We ran HSE03 on magnesium tin nitride(112̄0) (#156) (5.2 Å slab) and found that its ionisation energy is 5.66 eV.